Calculated properties

We ran transition-state theory on r²SCAN+rVV10 on the reaction C2H3O2* → C2H3O* + O* at a full inhibitor layer of acetic acid (bound by AcOH → C2H3O2* + ½ H2; 7.4 per nm²) on W(110) (clean surface) (1.48 nm² cell) (remark: this method missed its lab check on layers' densities and losses; the products may lie far above their lowest places; with estimated vibrations) and found that its log10 of the reverse rate constant in s⁻¹ (250 °C) is 11.1.
We ran optB88-vdW//r²SCAN+rVV10 on the reaction Ru(tmm)(CO)3 → C7H5O3Ru* + H* (by C-H scission, on the surface's metal atoms; Ru(tmm)(CO)3 = tricarbonyl(trimethylenemethane)ruthenium) on Cu(100) surface with a c(2×2) half layer of Cl in fourfold hollows (1.01 nm² cell) (remark: not checked against measurements) and found that its reaction energy (from the separated reactants to the adsorbed products) is 1.74 eV.
When the reaction PC4H10O3* → C4H8 + PH2O3* at a full inhibitor layer of butylphosphonic acid (bound by BuPO3H2 → PC4H10O3* + ½ H2; 5.6 per nm²) on bare TiN(100) (1.78 nm² cell) is calculated with transition-state theory on optB88-vdW//r²SCAN+rVV10 (remark: r2SCAN+rVV10 missed its lab check on layers' densities and losses; faster ways of decomposing weren't searched; other bonds change too; the products may lie far above their lowest places; the saddle may be that of another motion; with estimated vibrations), the log10 of the net rate per site in s⁻¹, ignoring competing reactions (150 °C) is -36.3, the log10 of the net rate per site in s⁻¹, ignoring competing reactions (250 °C) is -26.8, the log10 of the net rate per site in s⁻¹, ignoring competing reactions (350 °C) is -20.4 and the log10 of the net rate per site in s⁻¹, ignoring competing reactions (450 °C) is -15.7.
When the reaction [C6H6O3P]* + HfCl4 → Cl* + [C6H6O3P]HfCl3* at a full inhibitor layer of phenylphosphonic acid (bound by PhPO3H2 + OH* → PC6H5O3* + H* + H2O; 3.3 per nm²) on amorphous HfO2 with 6.7 OH per 100 Å² of surface (1.19 nm² cell, gas at 10 Pa) is calculated with transition-state theory on ωB97M-V//r²SCAN+rVV10 (remark: not checked against measurements; from a constrained structure, not a true saddle; in the adsorbed product the ligand only bridges to the surface; one patch of a glass that a learned potential made; the product can fall back, so it assumes a further step that takes 1 s; the top may be a constrained point on the way into the layer; the top of the way in, as none of the reaction's own was located; with estimated vibrations), the log10 of the net rate per site in s⁻¹, ignoring competing reactions (150 °C) is 1.0, the log10 of the net rate per site in s⁻¹, ignoring competing reactions (250 °C) is -0.4 and the log10 of the net rate per site in s⁻¹, ignoring competing reactions (350 °C) is -2.7.
When the reaction O-H* + Ru(EtCp)2 → O-Ru(EtCp)* + EtCpH (Ru(EtCp)2 = bis(ethylcyclopentadienyl)ruthenium) at a full inhibitor layer of (3-aminopropyl)triethoxysilane (bound by APTES + H* → SiC7H18NO2* + C2H6O; 0.7 per nm²) on methylated amorphous SiO2 as a model for SiOCH, with 2.8 Si–CH3 nm⁻² and 1.4 OH nm⁻² (1.45 nm² cell, gas at 10 Pa) is calculated with transition-state theory on optB88-vdW//r²SCAN+rVV10 (remark: not checked against measurements; one patch of a glass that a learned potential made; the slab may have a lower form; with estimated vibrations), the log10 of the rate constant of the reaction from the adsorbed state in s⁻¹ (250 °C) is -10.7.
We ran optB88-vdW//r²SCAN+rVV10 on tetrakis(dimethylamido)hafnium adsorbed on a full inhibitor layer of (dimethylamino)trimethylsilane (bound by SiMe3(NMe2) → SiC3H9* + C2H6N*; 1.1 per nm²) on Ru(0001)-(2×2)-O (0.25 ML, hcp sites) (1.76 nm² cell) (remark: not checked against measurements) and found that its molecular adsorption energy (negative if bound) is -1.18 eV.
We ran r²SCAN+rVV10 on the reaction Ru(tmm)(CO)3 → Ru(tmm)(CO)2* + CO* (Ru(tmm)(CO)3 = tricarbonyl(trimethylenemethane)ruthenium) at a full inhibitor layer of butanethiol (bound by BuSH → C4H9S* + H*; 4.4 per nm²), less one molecule per cell, on bare NiSi(010), in the setting Pnma, whose b is the shortest axis (1.13 nm² cell) (remark: the reference layer relaxed to a lower form; the slab has a lower form) and found that its reacting Ru-C distance at the transition state is 2.70 Å, its reacting Ru-Si distance at the transition state is 4.04 Å and its reacting C-Si distance at the transition state is 2.03 Å.
When the reaction C3H8N* + H2 → NMe3 + H* at a full inhibitor layer of trimethylamine (bound by NMe3 → C3H8N* + ½ H2; 3.3 per nm²) on Mo(110) (clean surface) (1.54 nm² cell, gas at 10 Pa) is calculated with transition-state theory on optB88-vdW//r²SCAN+rVV10 (remark: r2SCAN+rVV10 missed its lab check on layers' densities and losses; the saddle may be that of another motion), the Arrhenius activation energy of the reaction from the adsorbed state (250 °C) is 0.39 eV, the log10 of the rate constant of the reaction from the adsorbed state in s⁻¹ (250 °C) is 7.9, the log10 of the reverse rate constant in s⁻¹ (250 °C) is 5.6 and the log10 of the reaction probability per collision (250 °C) is -4.6.